compound & space group & system & method & density of states N(E) averaged over approximately E$_{F}$ ± 0.4 eV [states/eV per atom] & E$_{strain}$ [meV atom⁻¹] & σ$_{uniaxial}$ (tensile > 0) [GPa] \\
\hline
Ta11NbCr4 & Pm-3m & +2% uniaxial strain along [111], other dimensions held & PBEsol & 1.232 & 5.135 & 5.201 \\